PBE predicts that the Sn$_2$CGe(11$\bar{2}$0) surface in R3m (7.9-Å-thick slab) has a nearest-neighbor distance averaged over all atoms of 2.300 Å, a distance between the top and bottom atomic planes of the slab of 7.424 Å and a closest atom–atom distance of 2.134 Å.
PBE+D3(BJ) gives a 2D sheet of MoPI in P6$_3$mc (3-layer) a nearest-neighbor distance averaged over all atoms of 2.551 Å, a z$_{max}$ − z$_{min}$ of the atomic positions of 15.91 Å and a mean spacing of neighbouring layers of 6.208 Å.
PBEsol predicts that a film with its surfaces parallel to the (100) planes of ordered In$_{0.5}$Ga$_{0.5}$As (~12 Å thick ({11-20} of the parent hexagonal lattice), outermost As replaced by N) has a calculated band gap of 0.61 eV.
PBEsol predicts that Co substituting for Ga (site 1 of 2) in InGa2AlO6 in Cm (1 in 6) has a total spin moment m$_s$ of the cell of 4 Bohr magnetons and a largest atomic spin magnetic moment of 2.605 Bohr magnetons.
r2SCAN+D3(BJ)-ATM gives Mg4Se3S in Pm-3m a highest zone-center phonon frequency of the computed cell of 247.0 cm^-1 and an energy relative to the composition-weighted average of MgS and MgSe in their Fm$\bar{3}$m forms of 15.86 meV/atom.
LDA gives Si$_2$CGe in Pmn2$_1$ a density of electronic states g(E) within roughly 0.2 eV on either side of the Fermi level of 0.115 states/eV per atom.
PBE predicts that InAlGaN$_3$ in Cc has a reciprocal of the direction-averaged inverse hole effective mass of 0.467 mₑ.
PBEsol gives As substituting for S (next to 3 Be and 1 Zn) in BeZnS2 in P3m1 (under -3% of biaxial strain in the (0001) plane, 1 in 18) (remark: doubtful: it includes the strain energy of another functional's geometry) a ΔE$_{sub}$ of 2.96 eV.
PBEsol gives the neutral $\mathrm{V_{Na}}$ defect (next to 1 Bi, 10 Na and 3 Tl) in Na$_6$TlBi in R$\bar{3}$m (32 atoms per supercell) a mean outward relaxation of the nearest neighbours around the defect of -0.196 Å and a largest atomic shift in the host crystal of 1.067 Å.
PBE+D3 gives a 2D sheet of GaSe an E$_{vac}$ − E$_{CBM}$ of 3.91 eV.
MACE-MPA-0 (machine-learned potential) gives LaBa$_2$TaO$_6$ in C2/m a mean atomic volume of 16.6 Å³ per atom.
PET-OMat-S (machine-learned potential) predicts that the NaMnH$_4$(010) surface in Cmmm (13.5-Å-thick slab) has a surface energy per unit area of 0.09 J/m2.